DFT results

[r²SCAN0] Sr6SnSiO2 in Fm-3m (remark: doubtful: it includes the strain energy of another functional's geometry): ΔH_mix relative to Sr3SnO (Pm-3m) and Sr3SiO (Pm-3m) = 4.647 meV per atom